{"compound": "the gas-phase dissociative electron attachment e⁻ + SbHCl → SbCl + H⁻", "method": "CCSD(T)//ωB97X-D3(BJ)", "remark": "not checked against measurements", "0 K thermochemical threshold energy [eV]": 1.76}
{"compound": "gas-phase dissociative electron attachment e⁻ + BCl2(Me-amd) → BCl(Me-amd) + Cl⁻", "system": "Me-amd: N,N'-dimethylacetamidinato", "method": "r²SCAN-D4//ωB97X-D3(BJ)", "remark": "not checked against measurements", "0 K thermochemical threshold energy [eV]": 0.78}
{"compound": "gas-phase ion-pair formation e⁻ + Rh(PMe3) → Rh⁻ + PMe3⁺ + e⁻", "method": "CCSD(T)//ωB97X-D3(BJ)", "remark": "not checked against measurements; an atom's spin-orbit lowering may be too small", "0 K thermochemical threshold energy [eV]": 8.97}
{"compound": "gas-phase dissociative ionization e⁻ + Ti(NH2)(NMe2) → Ti(NMe2)⁺ + NH2 + 2 e⁻", "method": "PBE0-D3(BJ)//ωB97X-D3(BJ)", "remark": "not checked against measurements; a structure keeps a stray imaginary mode", "0 K thermochemical threshold energy [eV]": 9.86}